Computed values

an O vacancy with added F near the interface of amorphous HfO2 on amorphous In3GaZn2O8, 0.5 Å into the amorphous In3GaZn2O8 from interface 1; r2SCAN (remark: one site in one model; a lower structure may be missing; not checked against measurements); binding energy (positive if bound) relative to interstitial F 5.4 Å into the amorphous In3GaZn2O8, Fermi level at the VBM of amorphous In3GaZn2O8 3.13 eV